Simulation summary

crystal & functional & remark & result \\
\hline
Mo(110)–1L MoTe$_{2}$ interface & r2SCAN+rVV10 with HSE06 band edges & this method failed a lab check: a barrier's change between two contacts, against spectra & barrier height Φ$_{Bn}$ 0.632 eV; barrier height Φ$_{Bp}$ 0.744 eV \\
interface between Mo(110) and SrO(110) (rock salt structure) & r2SCAN+rVV10 with HSE06 band edges & - & barrier height Φ$_{Bn}$ 0.869 eV \\